Simulation summary

Q: What does rev-vdW-DF2 give for an ordered monolayer of the phosphonic acid C12H11O3P (R-PO(OH)2 → RPO3H* + H*, R = biphenyl-4-yl, H* on a surface anion) on bare monoclinic HfO<sub>2</sub>(001) substrate (remark: this kind of calculation missed its lab check; at one density or more, includes a rearrangement of the surface; at one density or more, protons moved, so the layer isn't quite the equation's product)?
A: The grafting density σ with the lower energy per molecule (tested at 2.53 and 3.79) is 2.53 molecules/nm².

Q: What does harmonic transition-state theory on r²SCAN+rVV10//rev-vdW-DF2 give for the decomposition of adsorbed cyclo[CH<sub>2</sub>CH<sub>2</sub>CH<sub>2</sub>CHCHCH] to adsorbed 1,3-cyclohexadiene and adsorbed H on Ni(111) (chd: 1,3-cyclohexadiene) (remark: the same calculation in rev-vdW-DF2 missed its lab check on barriers)?
A: The 200 °C forward rate constant, log10(k/s⁻¹) is 8.2, the 300 °C forward rate constant, log10(k/s⁻¹) is 9.1, the 400 °C forward rate constant, log10(k/s⁻¹) is 9.7 and the log10 of the reverse rate coefficient in s⁻¹ per surface site at 300 °C, for unit coverages of the reacting species is 7.6.

Q: What does RPBE + transition-state theory with r²SCAN vibrations give for iridium silicide (IrSi) (No. 62) (0.2 at.% Ir-rich) (remark: the same calculation in r2SCAN missed its lab check on diffusion in compounds; the perfect crystal would probably distort at 0 K; a lower path may exist; the crystal distorts easily, so it may depend on the cell; may not be converged with the cell's size)?
A: The local Arrhenius slope at 300 °C, as an activation energy, of the net-transport (not tracer) diffusivity of Ir in the a direction is 1.87 eV, the lg D of Ir parallel to a at 100 °C, mass-transport diffusivity rather than tracer diffusivity, D in cm² s⁻¹ is -31.3, the lg D of Ir parallel to a at 300 °C, mass-transport diffusivity rather than tracer diffusivity, D in cm² s⁻¹ is -22.5 and the lg D of Ir parallel to a at 400 °C, mass-transport diffusivity rather than tracer diffusivity, D in cm² s⁻¹ is -20.0.

Q: What does r2SCAN meta-GGA give for an O atom (bonded to 1 In and 3 Zn; 2.74 Å from the defect) at an O vacancy holding one H (charge +1; as H on metal; the missing O was bonded to 1 In and 3 Zn; nearest metals In at 1.9 Å, Zn at 2.0 Å, Zn at 2.0 Å, Zn at 2.3 Å and Zn at 3.4 Å) in amorphous In-Zn oxide (In:Zn = 1:3) (remark: not checked against measurements; a learned potential made the glass; includes a lasting rearrangement of the glass; without the cell's charged background, about 0.2 eV higher per unit of positive charge; with the core hole its sign may differ)?
A: The O 1s binding energy shift without final-state effects, relative to the O average in the defect-free film is -0.01 eV and the ΔE<sub>B</sub>(O 1s, initial state) with respect to the same site in the defect-free cell is 0.01 eV.